First-principles data

crystal	case	functional	remark	result
β-Si$_{3}$N$_{4}$	germanium on the nitrogen site (Ge$_\text{N}$), charge +2, spin 1/2, on the N site with 3 Si at a mean 1.73 Å, about C1 symmetry, nucleus: Si with 3 N at 1.68 to 1.70 Å and 1 Ge at 2.35 Å, 2.35 Å from the atom with the most spin	PBEsol on HSE06 geometries	this charge is never the stable one	spin density integrated over the atom's Voronoi cell 0.134 electrons
a single Mo adatom on bare θ-TaN(0001), ending in Ta	unreacted with the surface	RPBE	the same calculation in r2SCAN+rVV10 missed its lab check	adatom binding energy E$_{b}$, free-atom reference (positive = bound) 4.76 eV
gas-phase reaction [CuCl]2 → 2 CuCl	-	a collision-limit estimate on CCSD(T)//PBE0-D3(BJ)	not checked against measurements	log₁₀ of the upper-bound high-pressure-limit rate coefficient in s⁻¹ at 200 °C -7.9; log₁₀ of the upper-bound high-pressure-limit rate coefficient in s⁻¹ at 300 °C -3.6; log₁₀ of the upper-bound high-pressure-limit rate coefficient in s⁻¹ at 400 °C -0.6
(2×2)-O/Ru(0001) (0.25 ML, hcp hollow)	surface Ru atom (bonded to O and 9 Ru, and to C of the adsorbate; 1.1 Å below the adsorbate-free surface's top heavy atom) beside intact adsorbed butanal, coverage 0.99 per nm²	r2SCAN+rVV10	-	internuclear distance of the ruthenium-oxygen bond 2.04 angstrom; Ru-Ru bond length (min) 2.62 angstrom; Ru-Ru bond length (max) 2.82 angstrom; Ru(surface)-C(adsorbate) bond distance 2.14 angstrom
a free-standing (001) film of 6 cation layers cut from polar orthorhombic (Pca21) Hf0.5Zr0.5O2	polar axis c, Hf and Zr in alternate planes, at +3% biaxial strain, with 1 × (OH⁻ added on the positive face and H⁺ added on the negative face) per 28 Å² cell	r2SCAN+rVV10	not checked against measurements	⟨d(M–OH)⟩ for μ_2-OH on the P+ face 2.30 angstrom; average QTAIM charge of OH with 2 cation neighbors at the surface with positive polarization charge -0.72 e
4H-SiC (P63mc) with As on 2.08% of the C sites (1.0×10²¹ cm⁻³)	periodic array of neutral dopants, site beside 4 Si (hexagonal), at the undoped r2SCAN lattice, site symmetry 3m, no spin-orbit coupling	r²SCAN	not checked against measurements; another form is close in energy, and other methods may prefer it	ΔE$_{C}$ on doping, lowest sublevel of the split edge -0.323 eV; unfolded spectral weight of the lowest component of the split conduction band minimum 26 %; doping-induced shift of the second-lowest level of the split conduction band edge -0.007 eV; Bloch spectral weight of the next-to-lowest level of the split CB edge 72 %
HO$_{2}$⁻-mediated Ge–H bond oxidation of the SiGe model cluster Ge(SiH$_{3}$)$_{2}$(OH)–H in aqueous solution	3 further explicit waters, etchant at 1 mol/L, multistep oxidation	ωB97M-V/C-PCM//B3LYP-D4	this method missed its lab check; probably too high, as this functional overestimates saddles with a long O-O bond	relative free energy ΔG of transition state 2 (H–O formation with rupture of Ge–H and O–O) at 25 °C with the separated reactants taken as zero 113.8 kJ mol⁻¹
CH$_{3}$CO* on the Ni-terminated δ-Ni$_{2}$Si(100) surface (axes b < a < c)	-	rev-vdW-DF2	this method missed its lab check	formation energy relative to CH$_{4}$(g), H$_{2}$O(g) and H$_{2}$(g) 1.64 eV
reaction Ti(CH$_{3}$)$_{2}$Cl$_{2}$* + H* → Ti(CH$_{3}$)Cl$_{2}$* + CH$_{4}$* on Al-terminated γ-TiAl(110)	-	harmonic transition-state theory on RPBE//rev-vdW-DF2	may include the slab's own magnetism	log₁₀(k_−1/s⁻¹), reverse step, per site with θ = 1 for each reacting adsorbate, T = 300 °C -4.3
vacant O site near the interface of orthorhombic-phase Hf$_{0.5}$Zr$_{0.5}$O$_{2}$(100) on amorphous SiO$_{2}$	5.0 Å into the amorphous SiO2 from interface 1, total charge 0, reaction: Si-Si + a free H atom → Si• + H-Si, or a bridge of H	LC-ωPBE	one path at one site in one model; may include a change elsewhere in the stack; not checked against measurements	forward activation energy 0.05 eV; back-reaction barrier, E$_{b}$,rev 1.41 eV; ΔE$_{rxn}$ -1.35 eV
gas-phase dissociation MoCl(OMe) → MoCl + OCH3	-	CCSD(T)//ωB97X-D3(BJ)	not checked against measurements	bond dissociation energy at 0 K 3.66 eV
Si at the Rh(111)/α-Al$_{2}$O$_{3}$(0001) coincidence interface with Al-terminated α-Al$_{2}$O$_{3}$	one solute atom per 0.75 nm², matched at 3:1 surface cells, rotated by 30°, Al2O3 strained by -2.2% and -2.2%	PBEsol	the same calculation in r2SCAN missed its lab check; an idealized interface, with no sites tried inside the Al2O3; the cell's two interfaces act on each other across the thin layer	change in ideal work of separation per segregant atom, Rice-Wang thermodynamic model, segregant on the Rh fracture surface (negative if embrittling) -0.17 eV
AbC AcB-stacked antiparallel bilayer PtSe$_{2}$	at -4% biaxial strain, sites lettered from the bottom, anions in capitals	HSE06 on r2SCAN+rVV10 geometries	not checked against measurements	difference in mean electrostatic potential at the atomic sites (upper layer minus lower) 58.4 mV
B4 ZnO	magnesium-fluorine pair (Mg$_\text{Zn}$–F$_\text{O}$), charge +1, atom: Mg with 3 O at 1.93 to 1.94 Å and 1 F at 1.97 Å, part of the defect	HSE06 ΔSCF on r2SCAN geometries	such values missed their lab check, which had only other elements; the frozen core may make Mg's shifts 10 to 20% too large	Mg 2p core-level shift with respect to Mg_Zn in the 0 charge state 1.03 eV
aqueous Sn(OH)$_{3}$-OSn(OH)$_{3}$ + F⁻ reaction (Sn–O cleavage, SnO$_{2}$ cluster model)	1 further explicit water, etchant at 1 mol/L, a path on which the metal first binds the new group	LC-ωPBE-D3(BJ)/SMD//B3LYP-D4	this method missed its lab check; includes the metal's uptake of water; the metal may hold too few waters; with so few waters the separated reactants lie too high, so the etchant seems too reactive; forms with a further bridge, which can be much lower, were left out	relative Gibbs energy of the pre-reactive complex (25 °C, separated reactants as zero) -43.7 kJ mol⁻¹; relative Gibbs energy of intermediate 1 (bond intact, new group other than H2O on the metal center, 25 °C, separated reactants = 0) -88.4 kJ mol⁻¹; Gibbs free energy of the second transition state (H transfer) relative to the separated reactants at 25 °C -40.5 kJ mol⁻¹; second-intermediate free energy referenced to the free reactants (bond not yet broken, entering group other than water bonded to the metal, 25 °C) -106.0 kJ mol⁻¹; Gibbs free energy change from the isolated reactants to transition state 3 (tin–oxygen bond scission) at 25 °C -36.0 kJ mol⁻¹; free energy of the product complex with respect to the isolated reactants at 25 °C -39.8 kJ mol⁻¹
NiAl-on-NiAl(110) thermal ALD (Al/Ni-terminated starting surface, NiCl$_{2}$ pulse, then Al(CH$_{3}$)$_{2}$Cl pulse, then H$_{2}$ pulse)	doses: 10 Pa for 2 s then 100 Pa for 10 s then 100 Pa for 10 s, with 5 s purges	a mean-field microkinetic model on optB88-vdW//rev-vdW-DF2 (worse than guessing on published processes)	this model missed its lab check; growth from the precursor alone may be false; self-limited growth, off the film's composition; not yet steady	net areal density of Al atoms added per cycle at 100 °C 0.00 atoms/nm²; net areal density of Ni atoms added per cycle at 100 °C 0.63 atoms/nm²